DFT results

[transition-state theory with Eckart tunneling on PW6B95-D3(BJ)//ωB97X-D3(BJ)] the gas-phase reaction MoCp2 + SiH(OSiH3)3 → MoH(Si(OSiH3)3)Cp2, second reactant: a molecular model of a hydride; surface modeled: silica (remark: not checked against measurements; spin-contaminated; needs a change of spin, so may be far slower; another path, which needs no crossing of spins, may set the rate): log10 of the high-pressure-limit rate constant (cm³ molecule⁻¹ s⁻¹) for the singlet pathway at 100 °C = -16.5, log10 of the high-pressure-limit rate constant (cm³ molecule⁻¹ s⁻¹) for the singlet pathway at 200 °C = -16.3, log10 of the high-pressure-limit rate constant (cm³ molecule⁻¹ s⁻¹) for the singlet pathway at 300 °C = -16.1, log10 of the high-pressure-limit rate constant (cm³ molecule⁻¹ s⁻¹) for the singlet pathway at 400 °C = -15.9